AlN, zinc substituting for aluminum, charge +1, spin 1, about Cs symmetry, nucleus: Al with 4 N at 1.87 to 1.91 Å, 1.91 Å from the atom with the most spin, mean of 3 alike | PBEsol on HSE06 geometries (remark: the isotropic part lacks core polarization) | isotropic ²⁷Al hyperfine coupling a: -7.24 MHz | axial ²⁷Al hyperfine coupling b (A∥ = a + 2b): 0.49 MHz
α-Al2O3 (R-3c), Ga on Al's site next to Mg on Al's site, charge +1, spin 1, about C1 symmetry, nucleus: Al with 6 O at 1.82 to 1.99 Å, 6.59 Å from the atom with the most spin | DFT-HSE06 (remark: the isotropic part lacks core polarization) | isotropic ²⁷Al hyperfine coupling a: -11.6 MHz | axial ²⁷Al hyperfine coupling b (A∥ = a + 2b): 0.43 MHz